{"compound": "NiCu7", "space_group": "Fm-3m", "method": "DFT-r2SCAN", "elastic shear modulus [GPa]": 63, "elastic modulus (E) [GPa]": 168}
{"compound": "NaAlI₄ (sodium aluminum iodide)", "space_group": "Pnma", "method": "r2SCAN+rVV10", "elastic shear modulus [GPa]": 5, "elastic modulus (E) [GPa]": 14}
{"compound": "CsLa₂Y₂Te₅ (cesium lanthanum yttrium telluride)", "space_group": "R-3m", "method": "r2SCAN+rVV10", "elastic shear modulus [GPa]": 22, "elastic modulus (E) [GPa]": 57}
{"compound": "Al₃RuO₆ (aluminum ruthenium oxide)", "space_group": "C2", "method": "DFT-r2SCAN", "elastic shear modulus [GPa]": 149, "elastic modulus (E) [GPa]": 374}